Calculations on KPd2O3 (space group R-3m) with DFT-HSE06 yield a calculated E_gap of 1.8 eV.